When a vacancy–zirconium defect pair (V_{O}–Zr_{Hf}) in o-HfO2 (space group Pca2_1) (charge -1, spin 1/2, on the O site with 4 Hf at a mean 2.18 Å, about C1 symmetry, nucleus: Hf with 6 O at 2.04 to 2.22 Å, 3.36 Å from the atom with the most spin) is calculated with r2SCAN on HSE06 geometries (remark: hardly checked against measurements for such a metal; the electron may be partly the host's own; the orbital term is left out, and may be large; the isotropic part lacks core polarization), the A_iso(¹⁷⁷Hf) is 68.6 MHz and the ¹⁷⁷Hf anisotropic hyperfine parameter b (A∥ = a + 2b) is 5.28 MHz.